Computed values

Formula & Symmetry & System & Method & Result \\
\hline
Ta2Te3S & - & sheet & GGA-PBEsol & electronic DOS in a window of about ±0.2 eV centered on the Fermi energy 0.689 states/eV per atom \\
hcp Li & No. 194 & - & GGA-PBEsol & lowest zone-centre optic mode frequency (negative when imaginary) 107.1 1/cm \\